DFT results

Ni8V (space group I4/mmm) by PBEsol => shear modulus 103 GPa, Young's modulus 270 GPa
ErPtCu4 (space group R3m) by r²SCAN => shear modulus 51 GPa, Young's modulus 136 GPa
nickel hexacyanoplatinate (NiPt(CN)6) (space group Fm-3m) by r²SCAN => shear modulus 18 GPa, Young's modulus 50 GPa
Be (space group P63/mmc) by r²SCAN => shear modulus 168 GPa, Young's modulus 348 GPa; vs experiment: shear modulus 150 GPa (polycrystal), Young's modulus 300 GPa (bulk)